Calculated properties

compound & symmetry & theory & plasma energy [eV] & root-mean-square Fermi velocity [×10⁵ m/s] & ρ·λ [×10⁻¹⁶ Ω m²] & lowest free-carrier plasma energy [eV] & ħω_p (max) [eV] & resistivity scaling figure of merit ρλ for the best axis [×10⁻¹⁶ Ω m²] \\
\hline
La$_{2}$Ni$_{3}$P$_{4}$ & P$\bar{4}$m2, no. 115 & r²SCAN & 3.31 & 4.22 & 20.2 & 2.41 & 3.68 & 16.9 \\